Calculated properties

Y2C2IBr, Se-for-Br substitution (Se_Br) in a sheet, 1 out of 4 by DFT (PBE) -> energy of substitution 0.88 eV